DFT results

| Formula | Space group | System | Functional | Remark | Specific surface energy [J m⁻²] |
|---|---|---|---|---|---|
| Pt4In(001) surface | No. 74 | 20.8 Å film | rev-vdW-DF2 | doubtful: it includes the strain energy of another functional's geometry | 2.00 |